DFT results

| Formula | Space group | System | Functional | Remark | Result |
|---|---|---|---|---|---|
| In2Ga2SSe3 | No. 156 | ε_biax = +1% in the (0001) plane | PBE+D3(BJ) | - | energy relative to the unstrained cell 1.408 meV/atom; mean in-plane stress, positive in tension 0.853 GPa |
| Ru4Ir3 | P3m1 | +1.5% uniaxial strain along [11-20], other dimensions held | CHGNet 0.3.0 (machine-learned potential) | - | energy relative to the unstrained cell 3.773 meV/atom; uniaxial stress, positive in tension 5.663 GPa |
| monoclinic Ga2O3 | - | uniaxial [010] strain of +3%, laterally clamped | GFN1-xTB (tight binding) | - | energy relative to the unstrained cell 6.532 meV/atom; uniaxial stress, positive in tension 6.048 GPa |
| hexagonal-diamond Ge | - | -0.75% uniaxial strain parallel to [11-20] | PBE | - | energy relative to the unstrained cell 0.528 meV/atom; uniaxial stress, positive in tension -0.915 GPa |
| Na2TaNbO6 | No. 146 | uniaxial [0001] strain of +1.5%, laterally clamped | SevenNet-l3i5 (machine-learned potential) | - | energy relative to the unstrained cell 1.531 meV/atom; uniaxial stress, positive in tension 2.609 GPa |
| MoFeNi2P2 | No. 38 | +2% equibiaxial strain in (001), other strain components zero | SevenNet-0 (machine-learned potential) | - | energy relative to the unstrained cell 11.32 meV/atom; mean in-plane stress, positive in tension 7.206 GPa |
| Mn2SnMoO7 | Cm | +1% biaxial strain in the (001) plane | MACE-MPA-0 (machine-learned potential) | doubtful: it relaxed to a cell whose proportions differ from the given one's by over 8% | energy relative to the unstrained cell 1.149 meV/atom; mean in-plane stress, positive in tension 1.302 GPa |
| MgGeO3 | No. 12 | ε_biax = -1.5% in the (001) plane | SevenNet-l3i5 (machine-learned potential) | - | energy relative to the unstrained cell 1.318 meV/atom; mean in-plane stress, positive in tension -1.507 GPa |
| HfTi3O8 | No. 6 | ε_biax = -2% in the (001) plane | PET-OMAD-S (machine-learned potential) | - | energy relative to the unstrained cell 2.041 meV/atom; mean in-plane stress, positive in tension -0.891 GPa |
| SrNaIn2 | No. 225 | -0.8% uniaxial strain parallel to [110] | PET-OMat-S (machine-learned potential) | - | energy relative to the unstrained cell 0.168 meV/atom; uniaxial stress, positive in tension -0.221 GPa |
| rutile HfO2 | No. 136 | ε_biax = -1% in the (001) plane | PBE | - | energy relative to the unstrained cell 3.147 meV/atom; mean in-plane stress, positive in tension -3.734 GPa |
| Cs6OCl4 | R-3c | +2% biaxial strain in the (0001) plane, other dimensions held | PET-OMat-S+D3(BJ) (machine-learned potential) | - | energy relative to the unstrained cell 2.653 meV/atom; mean in-plane stress, positive in tension 0.513 GPa |
| SnSiC2 | No. 115 | +3% equibiaxial strain in (110), other strain components zero | MACE-MPA-0 (machine-learned potential) | - | energy relative to the unstrained cell 25.09 meV/atom; mean in-plane stress, positive in tension 9.454 GPa |
| paramelaconite (Cu4O3) | - | ε_biax = -4.5% in the (001) plane | PET-OMat-S (machine-learned potential) | - | energy relative to the unstrained cell 16.67 meV/atom; mean in-plane stress, positive in tension -5.033 GPa |
| WMoSe3Te | - | 2D sheet, uniaxial ΔL/L_0 = +1.5% along the in-plane direction orthogonal to a shortest lattice vector | PET-OMAD-S+D3(BJ) (machine-learned potential) | - | energy relative to the unstrained cell 2.274 meV/atom; uniaxial stress, positive in tension 1.555 N/m |
| Co2ZrSi2 | No. 139 | applied [100]–[001] shear of +1.5% | PET-OMAD-S (machine-learned potential) | - | energy relative to the unstrained cell 1.066 meV/atom; shear stress 1.714 GPa |